DFT results

r²SCAN + Landauer transport predicts that Cl in the Σ11 (332) symmetric grain boundary with a [1-10] tilt axis in bcc Mo (solute in interstitial positions, 1.07 per nm² of boundary area) (remark: this method missed its lab check on pure metals' clean boundaries; may not be converged) has a segregation-induced change in GB specific resistance of -0.001 fΩ m², a resistance-area product of 0.913 fΩ m², an average reflection probability R of 52.4 % and an area-normalized Landauer conductance of 0.5733 ×10¹⁵ S/m².